DFT results

amorphous indium gallium zinc oxide with an atomic ratio of In:Ga:Zn = 10:1:1, In atom (bonded to 6 O; to 5 O without the defect; 2.63 Å from the defect) at interstitial H (charge -1; as a hydroxyl; nearest metals In at 2.5 Å, In at 2.6 Å, In at 2.7 Å, In at 2.7 Å and In at 3.0 Å) by HSE06 on r2SCAN geometries (remark: such values missed their lab check, which had only other elements; a learned potential made the glass; it may ionize in a larger cell; metals trap two of the electrons, and in HSE06 such forms are almost never as stable as charge +1; includes a lasting rearrangement of the glass) -> ¹¹⁵In NQCC (C_Q) -136 MHz
amorphous In-Zn oxide (In:Zn = 5:1), In atom (bonded to 5 O; to 6 O without the defect; 2.49 Å from the defect) at an O vacancy (charge 0; the missing O was bonded to 3 In and 1 Zn; nearest metals In at 2.0 Å, In at 2.2 Å, In at 2.5 Å, Zn at 3.3 Å and In at 3.5 Å) by r2SCAN (remark: such values missed their lab check, which had only other elements; a learned potential made the glass; it may ionize in a larger cell) -> ¹¹⁵In NQCC (C_Q) -272 MHz, η (EFG) 0.44